Computed values

P21/c ZrO2 with 6.25% of the cations replaced by Ti, Zr30Ti2O64 SQS supercell, one configuration, matched to the polar phase's (001) plane at -3% biaxial strain, own lowest-energy orientation by r2SCAN+rVV10 -> effective coordination number (ECN) of Ti 5.8, mean bond length around Ti 1.990 angstrom, effective coordination number (ECN) of Zr 6.6, mean bond length around Zr 2.114 angstrom, effective coordination number (ECN) of O 3.3, mean bond length around O 2.104 angstrom
a (001) superlattice of anatase TiO2 and GeO2, 1 and 1 cation planes in turn, stress-free, space group I-4m2 by r2SCAN+rVV10 (remark: not checked against measurements) -> ECN of Ti 5.9, maximum Ti displacement from the ideal position 0.00 angstrom, maximum O displacement from the ideal position 0.11 angstrom
non-polar orthorhombic (Pbcn) Hf0.5Zr0.5O2 with Ti on 3.12% of the cation sites, stress-free, one quasi-random Zr16Hf15TiO64 cell by r2SCAN+rVV10 -> effective coordination number (ECN) of Ti 5.6, mean bond length around Ti 1.973 angstrom, effective coordination number (ECN) of Hf 5.8, mean bond length around Hf 2.080 angstrom, effective coordination number (ECN) of Zr 5.8, mean bond length around Zr 2.095 angstrom
rutile TiO2 with 2 Al for Ti and 1 O vacancy in 16 formula units, lowest arrangement found, (101) film at -1% biaxial strain, space group P1 by r2SCAN+rVV10 (remark: not checked against measurements; the rutile cell can't hold a distortion that may lower it; for one orientation of the dopants) -> ECN of Ti 5.6, maximum Ti displacement from the ideal position 0.40 angstrom, maximum O displacement from the ideal position 0.19 angstrom